Computed values

| compound | space group | method | remark | result |
|---|---|---|---|---|
| RhCuAl₄ | I422 | SCAN | doubtful | density of states within about 0.2 eV of the Fermi level 0.333 states/eV per atom |
| BNO4 | I-4 | SevenNet-l3i5+D3(BJ) (machine-learned potential) | - | shear modulus (Hill average) 104.5 GPa; Young's modulus (Hill average) 239.3 GPa; elastic constant C11 236.7 GPa; elastic constant C12 -27.16 GPa; elastic constant C13 98.29 GPa; elastic constant C33 273.8 GPa |
| wurtzite CdSe | P63mc | LDA | - | lowest optical phonon at the zone centre (negative if imaginary) 24.03 cm⁻¹ |
| Ba₃NP | Pm3̄m | PBE+D3(BJ) | - | volume 32 Å³ per atom |
| TiSeS | P3m1 | LDA (VWN) | doubtful | density of states within about 0.2 eV of the Fermi level 0.248 states/eV per atom |
| HfCSi2Te8 | P3m1 | PBE+D3(BJ) | - | density 3.267 g/cm³; mean distance to the nearest neighbour 2.413 Å; lattice constant a 7.443 Å; lattice constant c 13.43 Å; mean distance from the Hf site to its 4 nearest neighbours 2.722 Å |
| ordered GaSe₀.₇₅S₀.₂₅ | P3m1 | PBE+D3(BJ) | doubtful | density 4.768 g/cm³; lattice constant c 15.76 Å |
| Mo₂Ti₃N₅ | I4/mmm | PBEsol | - | volume 10 Å³ per atom |